Relaxed structures from a DFT study of these cases:
- an N vacancy with added H near the interface of Si3N4 on the polar faces of GaN
- an N vacancy near the interface of Si3N4 on the polar faces of GaN

They can include metastable forms and reference structures, such as a clean host or a free molecule. Learned potentials proposed many of the starting structures, and made any amorphous part.

A periodic cell (Ga75H22N145Si50, charge +2), relaxed in r2SCAN:
292
Lattice="11.4786 0 0 -0.4415 11.4701 0 -0.2932 -0.2245 23.9293" pbc="T T T"
H 7.212 10.384 0.015
N 10.086 1.237 0.404
N 0.081 6.593 0.538
N 6.69 2.082 0.606
N 1.708 0.461 0.75
N 0.813 3.473 0.688
N 9.209 4.424 0.681
N 6.241 5.098 0.844
N 3.124 5.771 0.814
N 2.18 8.843 0.824
N 10.561 9.662 0.761
N 4.29 11.054 0.798
N 4.059 2.682 0.914
N 8.356 7.429 0.927
N 5.287 8.11 0.905
N 7.392 10.483 1.002
Ga 8.7 2.542 1.16
Ga 0.395 1.662 1.322
Ga 2.666 4.031 1.302
Ga 10.197 7.857 1.343
Ga 0.872 10.204 1.35
Ga 9.23 10.973 1.314
Ga 3.377 0.925 1.448
Ga 11.036 4.824 1.371
Ga 4.783 6.313 1.441
Ga 1.828 7.002 1.357
Ga 6.458 0.292 1.466
Ga 7.948 5.652 1.512
Ga 3.911 9.319 1.528
Ga 7.016 8.663 1.559
Ga 5.721 3.419 1.71
N 8.739 2.502 3.168
N 0.349 1.737 3.292
N 2.593 3.991 3.305
N 10.994 4.81 3.29
N 1.717 7.081 3.331
N 10.139 7.855 3.298
N 0.831 10.136 3.324
N 9.221 10.94 3.28
N 6.527 0.244 3.384
N 3.467 0.954 3.4
N 7.915 5.584 3.413
N 4.833 6.332 3.399
N 3.917 9.372 3.43
N 5.696 3.311 3.547
N 7.014 8.635 3.459
Ga 1.678 0.452 3.988
Ga 10.083 1.245 3.95
Ga 7.031 1.998 4.039
Ga 3.877 2.739 4.044
Ga 0.837 3.503 3.958
Ga 9.232 4.266 3.954
Ga 3.036 5.786 3.965
Ga -0.032 6.59 3.994
Ga 8.386 7.376 4.032
Ga 2.122 8.86 4.017
Ga 10.551 9.658 3.964
Ga 7.458 10.446 4.006
Ga 6.146 5.113 4.107
Ga 5.24 8.102 4.076
Ga 4.331 11.17 4.066
N 1.686 0.461 5.95
N 10.088 1.236 5.915
N 0.822 3.51 5.917
N 9.222 4.268 5.904
N 3.028 5.8 5.931
N -0.062 6.58 5.938
N 10.533 9.657 5.919
N 7.45 10.427 5.949
N 7.016 1.988 5.967
N 3.901 2.749 5.982
N 6.13 5.059 6.015
N 8.354 7.36 5.962
N 5.232 8.106 6
N 2.128 8.877 5.96
N 4.345 11.169 5.998
Ga 6.558 0.206 6.622
Ga 3.442 0.971 6.627
Ga 0.378 1.738 6.606
Ga 8.777 2.498 6.601
Ga 5.672 3.256 6.606
Ga 2.575 4.028 6.604
Ga 10.99 4.785 6.572
Ga 7.912 5.565 6.577
Ga 4.777 6.315 6.619
Ga 1.714 7.082 6.582
Ga 10.118 7.885 6.597
Ga 7.01 8.634 6.586
Ga 3.891 9.377 6.614
Ga 0.81 10.155 6.62
Ga 9.218 10.921 6.597
N 8.759 2.499 8.542
N 10.991 4.79 8.524
N 7.889 5.569 8.506
N 1.714 7.088 8.523
N 10.112 7.907 8.544
N 6.998 8.631 8.523
N 3.887 9.361 8.55
N 6.542 0.194 8.571
N 3.441 0.97 8.576
N 0.383 1.73 8.579
N 5.664 3.239 8.55
N 2.572 4.02 8.556
N 4.782 6.295 8.558
N 0.815 10.152 8.587
N 9.212 10.913 8.558
Ga 9.209 4.302 9.132
Ga -0.056 6.6 9.133
Ga 8.339 7.36 9.124
Ga 5.232 8.091 9.142
Ga 10.086 1.227 9.195
Ga 6.991 1.979 9.193
Ga 3.891 2.752 9.217
Ga 0.825 3.514 9.233
Ga 6.131 5.022 9.152
Ga 3.005 5.803 9.198
Ga 2.128 8.858 9.218
Ga 7.443 10.4 9.192
Ga 4.31 11.143 9.182
Ga 1.701 0.446 9.279
Ga 10.543 9.681 9.277
N 8.341 7.377 11.04
N 10.057 1.24 11.134
N 9.191 4.336 11.053
N 6.136 4.985 11.104
N 2.994 5.8 11.143
N -0.067 6.63 11.055
N 5.241 8.052 11.078
N 4.265 11.093 11.117
N 6.985 1.954 11.164
N 3.885 2.756 11.175
N 0.814 3.524 11.231
N 2.135 8.827 11.177
N 7.421 10.394 11.159
N 1.709 0.429 11.264
N 10.546 9.739 11.313
Ga 6.464 0.149 11.72
Ga 8.767 2.561 11.697
Ga 10.949 4.865 11.651
Ga 7.866 5.621 11.713
Ga 4.789 6.254 11.681
Ga 10.088 7.895 11.735
Ga 6.995 8.587 11.704
Ga 3.92 9.28 11.745
Ga 5.661 3.217 11.759
Ga 1.665 7.046 11.816
Ga 3.479 0.963 11.866
Ga 0.342 1.71 11.851
Ga 2.584 4.049 11.903
Ga 9.12 10.996 11.859
Ga 0.918 10.102 11.995
H 0.202 1.525 13.392
H 3.764 1.118 13.454
N 6.074 -0.034 13.559
N 8.925 2.94 13.553
N 10.771 5.19 13.585
N 8.062 5.766 13.634
N 4.994 6.1 13.582
N 9.992 7.81 13.638
N 6.977 8.278 13.6
N 1.394 7.103 13.748
N 4.044 8.669 13.747
N 2.913 4.271 13.796
N 9.005 -0.022 13.928
N 5.551 3.129 13.876
H -0.042 4.521 13.999
N 1.554 9.797 13.96
H 6.52 3.392 14.098
Si 9.128 4.561 14.085
Si 8.394 7.404 14.148
H 4.25 9.611 14.114
Si 5.484 7.604 14.181
Si 4.522 4.653 14.306
Si -0.229 6.817 14.267
H 0.389 2.662 14.437
Si 2.37 8.319 14.479
H 9.3 10.944 14.47
Si 5.599 1.316 14.57
Si 6.945 11.149 14.616
Si 8.81 1.696 14.703
N 0.503 3.389 15.152
Si 2.116 3.892 15.245
Si 0.861 10.563 15.247
N 7.236 1.353 15.279
N 1.478 0.771 15.516
N 10.637 10.607 15.683
N 3.26 2.682 15.827
N 9.172 4.316 15.758
N 10.066 1.813 15.905
N 5.676 7.615 15.898
N 8.464 7.82 15.866
N 6.576 10.143 15.93
N 4.655 0.504 15.965
N -0.386 6.748 16.027
N 4.668 4.8 16.052
Si 10.572 3.437 16.187
N 2.783 8.012 16.18
Si -0.149 0.773 16.266
Si 2.964 1.117 16.301
H 9.012 5.11 16.362
Si 7.027 8.545 16.431
N 1.953 5.169 16.468
Si 4.474 3.28 16.801
Si 9.802 7.546 16.907
Si 4.358 7.911 16.885
N 1.277 10.011 16.898
Si 5.257 10.834 16.903
Si 3.458 5.366 17.207
Si 0.491 5.72 17.177
Si -0.376 10.173 17.297
H 6.598 2.539 17.528
N 4.236 9.559 17.527
N 11.061 4.167 17.633
Si 2.495 9.153 17.617
N 5.626 2.535 17.842
H 6.859 6.017 17.865
N 10.31 8.883 17.945
N -0.152 0.303 18.001
N 2.554 1.278 17.974
N 9.414 6.407 18.123
N 4.07 6.665 18.091
N 7.073 8.709 18.149
N 6.846 0.051 18.168
N 3.588 3.904 18.242
H 1.864 0.603 18.285
N 0.637 6.738 18.599
Si 7.95 5.957 18.852
Si 7.384 10.282 18.864
Si 2.63 2.618 19.018
N 9.62 2.187 19.106
Si 10.045 3.865 19.067
Si 6.029 1.029 19.304
H 8.625 2.179 19.326
Si 10.325 0.651 19.391
Si 5.045 3.381 19.387
Si 10.599 6.496 19.387
N 2.133 8.871 19.372
N 8.372 4.421 19.452
N 8.971 10.623 19.48
Si 10.148 9.277 19.642
Si 6.515 8.086 19.723
Si 4.295 6.268 19.805
N 5.525 4.9 19.997
Si 1.638 7.269 19.955
N 4.949 -0.098 20.056
N 3.898 2.389 20.14
N 6.523 2.434 20.143
N 1.319 2.986 20.072
N 10.962 4.958 20.072
N 2.6 5.832 20.265
N 7.534 6.866 20.286
N 9.961 7.763 20.343
N 4.903 7.873 20.281
N 6.624 9.72 20.313
Si 7.083 4.01 20.533
Si 1.143 4.642 20.607
N 0.015 9.923 20.568
Si 1.747 10.122 20.653
N 2.183 0.428 20.817
Si 4.76 9.647 20.845
Si 3.851 0.899 20.927
N 10.883 0.851 21.126
H -0.399 10.694 21.113
Si 0.968 1.635 21.226
Si 8.75 7.367 21.482
N 0.763 7.319 21.584
H 0.209 8.175 21.566
N 3.136 9.814 21.742
Si 7.255 10.024 21.914
N 8.272 0.257 22.1
N 7.394 4.318 22.217
H 3.913 3.887 22.297
N 0.808 4.722 22.312
N 8.261 8.741 22.329
H 7.45 0.782 22.403
N 9.602 6.016 22.369
N 5.543 9.985 22.438
N 4.371 0.883 22.549
Si 9.706 1.228 22.455
N 9.982 3.008 22.458
N 4.837 3.603 22.597
H 5.518 6.166 22.553
Si -0.099 6.175 22.66
Si 8.991 4.419 22.835
Si 0.264 3.199 22.883
Si 5.922 4.823 23.014
Si 4.085 10.698 22.989
Si 4.851 2.164 23.497
H 1.972 8.613 23.733
H 10.18 9.413 23.671
H 8.004 7.349 23.843
H 5.018 7.949 23.815

A periodic cell (Ga75H22N145Si50, charge +3, net moment 1 μB), relaxed in r2SCAN:
292
Lattice="11.4786 0 0 -0.4415 11.4701 0 -0.2932 -0.2245 23.9293" pbc="T T T"
H 7.187 10.392 0.01
N 10.078 1.235 0.404
N 0.062 6.591 0.536
N 6.678 2.074 0.621
N 1.7 0.46 0.746
N 0.802 3.466 0.689
N 9.196 4.416 0.674
N 6.214 5.073 0.821
N 2.17 8.843 0.813
N 10.545 9.657 0.755
N 4.284 11.051 0.792
N 4.054 2.663 0.948
N 8.329 7.419 0.913
N 5.272 8.107 0.886
N 3.087 5.751 0.987
N 7.379 10.482 0.997
Ga 8.689 2.531 1.163
Ga 0.373 1.646 1.323
Ga 2.625 3.918 1.322
Ga 10.163 7.859 1.339
Ga 0.849 10.208 1.347
Ga 9.216 10.971 1.312
Ga 11.013 4.816 1.371
Ga 1.736 7.063 1.394
Ga 6.45 0.289 1.476
Ga 3.369 0.896 1.46
Ga 7.935 5.638 1.498
Ga 4.853 6.324 1.454
Ga 3.901 9.323 1.523
Ga 7.01 8.668 1.553
Ga 5.728 3.395 1.729
N 8.728 2.498 3.168
N 0.339 1.734 3.29
N 2.583 3.996 3.298
N 10.98 4.807 3.286
N 1.707 7.075 3.333
N 10.124 7.851 3.291
N 0.819 10.13 3.318
N 9.209 10.936 3.276
N 6.516 0.238 3.39
N 3.454 0.947 3.405
N 7.895 5.58 3.399
N 4.811 6.324 3.384
N 6.999 8.63 3.45
N 3.904 9.368 3.422
N 5.686 3.306 3.56
Ga 1.664 0.447 3.997
Ga 10.071 1.24 3.955
Ga 0.813 3.498 3.965
Ga 9.214 4.261 3.957
Ga 3.022 5.782 3.994
Ga -0.059 6.583 4.001
Ga 8.37 7.371 4.031
Ga 2.113 8.871 4.026
Ga 10.537 9.655 3.967
Ga 7.449 10.442 4.012
Ga 7.026 1.989 4.051
Ga 3.872 2.728 4.053
Ga 6.139 5.105 4.115
Ga 5.229 8.108 4.078
Ga 4.323 11.167 4.076
N 10.079 1.235 5.915
N 0.814 3.51 5.913
N 9.212 4.267 5.901
N 3.019 5.798 5.934
N -0.07 6.579 5.935
N 10.524 9.655 5.917
N 7.442 10.424 5.948
N 1.677 0.458 5.951
N 7.008 1.986 5.972
N 3.889 2.748 5.981
N 6.118 5.061 6.013
N 8.345 7.358 5.956
N 5.222 8.101 5.993
N 2.119 8.875 5.958
N 4.336 11.166 6.001
Ga 6.551 0.203 6.631
Ga 3.432 0.967 6.635
Ga 0.368 1.735 6.612
Ga 8.769 2.497 6.607
Ga 5.663 3.254 6.612
Ga 2.565 4.023 6.616
Ga 10.98 4.784 6.576
Ga 7.904 5.565 6.582
Ga 4.771 6.316 6.631
Ga 1.703 7.084 6.592
Ga 10.107 7.885 6.601
Ga 7.003 8.632 6.59
Ga 3.883 9.376 6.621
Ga 0.798 10.153 6.628
Ga 9.21 10.919 6.603
N 8.754 2.5 8.544
N 10.985 4.791 8.522
N 7.883 5.569 8.505
N 1.708 7.089 8.524
N 10.106 7.907 8.543
N 6.992 8.631 8.522
N 6.537 0.194 8.573
N 3.435 0.97 8.577
N 0.378 1.73 8.578
N 5.657 3.239 8.551
N 2.566 4.021 8.558
N 4.777 6.296 8.56
N 3.881 9.361 8.55
N 0.809 10.151 8.588
N 9.207 10.914 8.558
Ga 9.203 4.303 9.137
Ga -0.062 6.6 9.139
Ga 8.333 7.36 9.13
Ga 5.228 8.094 9.148
Ga 10.081 1.228 9.201
Ga 6.986 1.98 9.199
Ga 3.886 2.752 9.224
Ga 0.818 3.514 9.239
Ga 6.126 5.022 9.158
Ga 2.998 5.803 9.203
Ga 2.123 8.859 9.225
Ga 7.439 10.4 9.197
Ga 4.305 11.144 9.188
Ga 1.695 0.446 9.284
Ga 10.537 9.682 9.283
N 8.339 7.378 11.042
N 10.055 1.242 11.138
N 9.188 4.339 11.055
N 6.134 4.987 11.106
N 2.992 5.802 11.142
N -0.068 6.632 11.057
N 5.241 8.057 11.079
N 4.263 11.096 11.12
N 6.983 1.957 11.166
N 3.882 2.758 11.176
N 0.81 3.526 11.231
N 2.134 8.829 11.18
N 7.419 10.397 11.161
N 1.706 0.43 11.264
N 10.544 9.741 11.314
Ga 6.462 0.152 11.724
Ga 8.766 2.564 11.703
Ga 10.947 4.868 11.656
Ga 7.863 5.623 11.718
Ga 4.788 6.26 11.677
Ga 10.087 7.897 11.738
Ga 6.996 8.591 11.708
Ga 3.918 9.284 11.75
Ga 5.658 3.218 11.761
Ga 1.664 7.048 11.819
Ga 3.476 0.965 11.872
Ga 0.34 1.711 11.854
Ga 2.581 4.051 11.902
Ga 9.119 10.999 11.864
Ga 0.916 10.104 11.999
H 0.208 1.526 13.395
H 3.748 1.117 13.455
N 6.077 -0.024 13.563
N 8.93 2.945 13.557
N 10.774 5.195 13.589
N 8.064 5.77 13.638
N 4.997 6.112 13.574
N 9.995 7.814 13.641
N 6.982 8.287 13.604
N 4.048 8.677 13.749
N 2.91 4.282 13.791
N 1.399 7.108 13.751
N 9.01 -0.017 13.931
N 5.551 3.136 13.879
H -0.039 4.526 14.001
N 1.558 9.804 13.963
H 6.521 3.404 14.097
Si 9.131 4.566 14.089
Si 8.398 7.408 14.15
H 4.253 9.62 14.116
Si 5.488 7.612 14.181
Si 4.518 4.669 14.294
Si -0.224 6.822 14.269
H 0.391 2.668 14.441
Si 2.374 8.325 14.481
H 9.305 10.947 14.473
Si 5.611 1.325 14.577
Si 6.951 11.154 14.618
Si 8.819 1.701 14.707
N 0.507 3.395 15.156
Si 2.119 3.899 15.242
N 7.245 1.358 15.286
Si 0.869 10.571 15.25
N 1.487 0.779 15.528
N 10.645 10.614 15.687
N 3.268 2.692 15.818
N 9.178 4.322 15.764
N 10.071 1.819 15.913
N 5.683 7.622 15.899
N 8.471 7.825 15.87
N 6.583 10.151 15.936
N 4.664 0.514 15.972
N 4.664 4.826 16.035
N -0.378 6.755 16.03
Si 10.577 3.443 16.192
N 2.792 8.016 16.185
Si -0.141 0.78 16.27
Si 2.975 1.129 16.305
H 9.015 5.118 16.365
Si 7.034 8.55 16.429
N 1.957 5.173 16.471
Si 4.492 3.302 16.769
Si 9.811 7.553 16.908
Si 4.368 7.918 16.887
N 1.285 10.017 16.901
Si 5.263 10.841 16.904
Si 3.465 5.378 17.199
Si 0.498 5.727 17.177
Si -0.367 10.178 17.299
H 6.625 2.512 17.482
N 4.244 9.566 17.534
N 11.071 4.174 17.639
Si 2.504 9.159 17.615
N 5.658 2.58 17.796
H 6.869 6.01 17.863
N -0.14 0.307 18.008
N 2.57 1.289 17.983
N 10.32 8.888 17.95
N 9.428 6.414 18.126
N 4.081 6.669 18.095
N 6.861 0.053 18.175
N 3.612 3.91 18.231
N 7.08 8.708 18.151
H 1.86 0.628 18.281
N 0.647 6.743 18.604
Si 7.965 5.961 18.846
Si 7.398 10.277 18.864
Si 2.65 2.634 19.015
N 9.636 2.191 19.114
Si 10.065 3.868 19.072
Si 6.067 1.003 19.341
H 8.636 2.186 19.309
Si 5.079 3.376 19.325
Si 10.334 0.653 19.391
Si 10.61 6.5 19.39
N 2.143 8.877 19.376
N 8.392 4.427 19.451
N 8.979 10.625 19.489
Si 10.158 9.279 19.645
Si 6.52 8.085 19.72
Si 4.302 6.266 19.804
N 5.529 4.881 20.011
Si 1.647 7.276 19.953
N 4.963 -0.101 20.071
N 3.93 2.406 20.14
N 6.543 2.433 20.129
N 1.347 2.997 20.083
N 10.984 4.962 20.085
N 2.61 5.838 20.273
N 7.539 6.864 20.283
N 4.911 7.869 20.289
N 6.63 9.717 20.315
N 9.969 7.765 20.35
Si 7.102 4.013 20.516
Si 1.171 4.653 20.617
N 0.023 9.924 20.579
Si 1.753 10.125 20.651
N 2.193 0.435 20.809
Si 3.857 0.904 20.917
Si 4.766 9.637 20.85
N 10.894 0.855 21.129
H -0.391 10.694 21.124
Si 0.979 1.641 21.221
Si 8.749 7.368 21.477
N 0.771 7.323 21.595
H 0.223 8.184 21.575
H 4.362 3.536 21.722
N 3.139 9.816 21.746
Si 7.261 10.022 21.914
N 8.276 0.257 22.099
N 7.389 4.316 22.204
N 0.826 4.733 22.333
N 8.26 8.735 22.337
H 7.457 0.777 22.422
Si 9.712 1.227 22.447
N 9.598 6.012 22.368
N 5.548 9.987 22.443
N 4.369 0.897 22.545
N 9.987 3.011 22.459
H 5.535 6.175 22.547
Si -0.11 6.178 22.647
N 4.749 3.632 22.654
Si 8.984 4.415 22.827
Si 0.265 3.2 22.875
Si 5.905 4.813 22.982
Si 4.088 10.707 22.982
Si 4.825 2.171 23.511
H 1.952 8.614 23.72
H 10.159 9.408 23.664
H 7.983 7.351 23.83
H 5.017 7.955 23.796

A periodic cell (Ga75H22N145Si50, charge +4), relaxed in r2SCAN:
292
Lattice="11.4786 0 0 -0.4415 11.4701 0 -0.2932 -0.2245 23.9293" pbc="T T T"
H 7.182 10.375 0.024
N 10.077 1.229 0.403
N 0.063 6.589 0.537
N 6.68 2.063 0.625
N 0.803 3.464 0.69
N 9.195 4.411 0.675
N 1.698 0.457 0.786
N 6.21 5.068 0.824
N 2.168 8.837 0.827
N 10.547 9.654 0.762
N 4.28 11.049 0.806
N 4.054 2.666 0.948
N 3.091 5.76 0.897
N 8.334 7.413 0.921
N 5.273 8.099 0.902
N 7.38 10.473 1.008
Ga 8.682 2.529 1.168
Ga 0.371 1.659 1.332
Ga 2.648 3.984 1.307
Ga 10.17 7.853 1.345
Ga 9.217 10.964 1.318
Ga 11.017 4.816 1.374
Ga 4.794 6.307 1.44
Ga 1.783 7.02 1.38
Ga 0.853 10.188 1.358
Ga 6.451 0.282 1.485
Ga 3.377 0.91 1.472
Ga 7.925 5.635 1.499
Ga 3.901 9.312 1.534
Ga 7.005 8.654 1.563
Ga 5.723 3.396 1.731
N 8.729 2.496 3.172
N 0.34 1.733 3.297
N 2.584 3.99 3.309
N 10.982 4.806 3.289
N 1.704 7.078 3.34
N 10.126 7.851 3.297
N 0.82 10.133 3.328
N 9.211 10.936 3.282
N 6.517 0.237 3.398
N 3.455 0.947 3.416
N 7.898 5.577 3.402
N 4.818 6.324 3.393
N 3.906 9.368 3.433
N 7.002 8.629 3.461
N 5.688 3.305 3.564
Ga 1.665 0.447 3.999
Ga 10.07 1.24 3.955
Ga 0.821 3.501 3.962
Ga 9.217 4.262 3.954
Ga 3.025 5.783 3.975
Ga -0.051 6.585 3.998
Ga 8.372 7.368 4.03
Ga 2.113 8.863 4.025
Ga 10.538 9.653 3.967
Ga 7.45 10.44 4.012
Ga 7.026 1.99 4.051
Ga 3.87 2.733 4.053
Ga 6.137 5.108 4.111
Ga 5.23 8.1 4.077
Ga 4.325 11.163 4.078
N 10.082 1.238 5.919
N 0.816 3.511 5.919
N 9.214 4.269 5.904
N 3.021 5.801 5.934
N -0.07 6.58 5.939
N 10.528 9.658 5.922
N 1.679 0.461 5.958
N 7.011 1.988 5.977
N 3.891 2.75 5.989
N 6.121 5.062 6.017
N 8.347 7.359 5.959
N 5.223 8.106 6
N 2.119 8.879 5.965
N 7.445 10.427 5.953
N 4.337 11.171 6.008
Ga 6.553 0.207 6.626
Ga 3.434 0.971 6.633
Ga 0.37 1.738 6.609
Ga 8.772 2.501 6.603
Ga 5.666 3.257 6.607
Ga 2.567 4.03 6.607
Ga 10.981 4.787 6.57
Ga 7.907 5.567 6.576
Ga 4.772 6.318 6.621
Ga 1.705 7.084 6.583
Ga 10.109 7.886 6.596
Ga 7.005 8.634 6.582
Ga 3.884 9.378 6.616
Ga 0.801 10.156 6.625
Ga 9.213 10.922 6.597
N 8.758 2.505 8.547
N 10.988 4.796 8.525
N 7.887 5.575 8.506
N 1.709 7.096 8.524
N 10.109 7.912 8.545
N 6.996 8.636 8.521
N 6.54 0.199 8.577
N 3.438 0.977 8.587
N 0.382 1.734 8.584
N 5.659 3.245 8.554
N 2.568 4.027 8.561
N 4.779 6.303 8.56
N 3.883 9.368 8.554
N 0.812 10.16 8.595
N 9.211 10.92 8.559
Ga 9.206 4.308 9.128
Ga 6.13 5.029 9.143
Ga -0.06 6.605 9.13
Ga 8.335 7.366 9.12
Ga 5.233 8.102 9.135
Ga 10.084 1.233 9.195
Ga 6.989 1.986 9.19
Ga 3.889 2.761 9.215
Ga 0.819 3.519 9.229
Ga 3.001 5.812 9.189
Ga 2.125 8.864 9.215
Ga 7.444 10.405 9.184
Ga 4.31 11.15 9.179
Ga 1.699 0.454 9.283
Ga 10.539 9.687 9.272
N 8.342 7.389 11.041
N 10.061 1.25 11.138
N 9.19 4.347 11.054
N 6.14 4.997 11.099
N 2.997 5.813 11.14
N -0.066 6.64 11.057
N 5.245 8.071 11.074
N 4.269 11.105 11.124
N 6.985 1.965 11.167
N 3.887 2.771 11.186
N 0.811 3.533 11.231
N 2.136 8.837 11.181
N 7.427 10.403 11.154
N 1.719 0.442 11.286
N 10.548 9.748 11.318
Ga 10.947 4.875 11.645
Ga 6.476 0.156 11.705
Ga 8.769 2.57 11.692
Ga 7.868 5.633 11.698
Ga 4.797 6.274 11.652
Ga 10.089 7.904 11.725
Ga 6.999 8.601 11.699
Ga 3.92 9.29 11.737
Ga 5.669 3.234 11.755
Ga 1.665 7.057 11.805
Ga 3.494 0.977 11.854
Ga 0.34 1.722 11.857
Ga 2.577 4.062 11.88
Ga 9.123 11.005 11.853
Ga 0.915 10.111 11.989
H 0.201 1.544 13.4
N 6.087 -0.038 13.55
H 3.889 1.163 13.476
N 8.925 2.954 13.551
N 10.769 5.199 13.586
N 8.066 5.79 13.631
N 5.007 6.131 13.555
N 9.992 7.807 13.636
N 6.981 8.308 13.605
N 2.895 4.328 13.79
N 1.401 7.106 13.753
N 4.045 8.684 13.75
N 9.004 -0.015 13.934
N 5.541 3.163 13.879
H -0.051 4.521 13.994
N 1.546 9.788 13.969
H 6.51 3.416 14.108
Si 9.128 4.569 14.084
H 4.244 9.628 14.119
Si 8.39 7.431 14.156
Si 5.487 7.636 14.181
Si 4.522 4.694 14.286
Si -0.229 6.815 14.277
H 0.389 2.667 14.444
Si 5.544 1.315 14.532
Si 2.381 8.325 14.488
H 9.304 10.953 14.469
Si 6.945 11.152 14.621
Si 8.808 1.702 14.69
N 7.215 1.361 15.242
N 0.496 3.397 15.16
Si 2.101 3.921 15.257
Si 0.863 10.565 15.259
N 1.481 0.775 15.521
N 10.639 10.607 15.691
N 3.266 2.712 15.784
N 9.167 4.328 15.759
N 10.055 1.816 15.907
N 5.681 7.634 15.898
N 8.467 7.842 15.872
N 4.649 0.515 15.965
N 4.622 4.882 16.007
N -0.389 6.758 16.035
N 6.574 10.167 15.952
Si 10.559 3.439 16.192
N 2.795 8.011 16.188
Si -0.155 0.776 16.267
Si 2.97 1.146 16.293
H 8.996 5.118 16.366
Si 7.027 8.561 16.439
N 1.934 5.18 16.484
Si 4.508 3.348 16.725
Si 9.801 7.557 16.918
Si 4.37 7.915 16.899
N 1.28 10.009 16.905
Si 5.25 10.858 16.919
Si 3.447 5.39 17.206
Si 0.47 5.72 17.187
Si -0.371 10.177 17.307
H 6.649 2.467 17.414
N 4.233 9.57 17.533
N 11.049 4.171 17.64
Si 2.498 9.158 17.63
N 5.705 2.696 17.703
H 6.867 6 17.86
N -0.144 0.308 18.006
N 2.552 1.301 17.961
N 10.323 8.883 17.96
N 9.421 6.414 18.131
N 4.077 6.671 18.105
N 6.849 0.053 18.204
H 1.804 0.668 18.235
N 3.618 3.906 18.204
N 7.069 8.702 18.157
N 0.636 6.733 18.617
Si 7.956 5.95 18.85
Si 7.396 10.264 18.877
Si 2.671 2.632 19.006
N 9.625 2.181 19.106
Si 10.047 3.855 19.073
H 8.624 2.175 19.298
Si 5.118 3.339 19.258
Si 10.331 0.651 19.396
Si 10.596 6.506 19.403
N 2.139 8.863 19.381
Si 6.121 0.918 19.474
N 8.392 4.422 19.459
N 8.977 10.621 19.489
Si 6.517 8.074 19.734
Si 10.154 9.279 19.658
Si 4.312 6.235 19.811
N 5.534 4.848 19.991
Si 1.65 7.264 19.969
N 4.964 -0.151 20.119
N 3.969 2.369 20.095
N 6.569 2.412 20.1
N 1.375 2.992 20.086
N 10.999 4.955 20.069
N 2.609 5.82 20.264
N 7.537 6.852 20.287
N 4.91 7.844 20.302
N 6.634 9.701 20.329
N 9.958 7.765 20.36
Si 7.095 4.006 20.526
Si 1.193 4.64 20.628
N 0.021 9.918 20.585
Si 1.75 10.116 20.667
N 2.194 0.425 20.805
Si 3.856 0.895 20.924
Si 4.751 9.594 20.89
N 10.893 0.851 21.123
H -0.392 10.695 21.125
Si 0.981 1.635 21.222
Si 8.743 7.354 21.491
N 0.765 7.308 21.585
H 0.223 8.173 21.574
H 4.392 3.513 21.7
N 3.124 9.789 21.768
Si 7.254 10.004 21.934
N 8.265 0.247 22.102
N 7.387 4.308 22.204
N 0.809 4.718 22.322
N 8.253 8.719 22.347
N 9.605 5.993 22.352
H 7.47 0.744 22.511
Si 9.708 1.218 22.457
N 9.985 3 22.451
H 5.531 6.158 22.537
N 5.539 9.964 22.462
N 4.361 0.885 22.552
N 4.771 3.602 22.635
Si -0.104 6.168 22.664
Si 8.981 4.4 22.833
Si 0.262 3.189 22.884
Si 5.897 4.803 22.993
Si 4.079 10.697 23.002
Si 4.825 2.161 23.518
H 1.96 8.606 23.735
H 10.168 9.404 23.671
H 7.98 7.35 23.839
H 5.01 7.945 23.813
